| crystal | space group | system | functional | remark | isotropic component of the boron-11 hyperfine interaction [MHz] | dipolar hyperfine coupling T of ¹¹B (A∥ = a_iso + 2T) [MHz] |
|---|---|---|---|---|---|---|
| BN | F-43m | Ti on B's site, charge 0, spin 1/2, about D2d symmetry, nucleus: B with 4 N at 1.55 to 1.57 Å, 4.44 Å from the atom with the most spin, mean of 8 alike | DFT-HSE06 | in a test radical the isotropic part was over 25% off the all-electron value | 0.33 | 0.28 |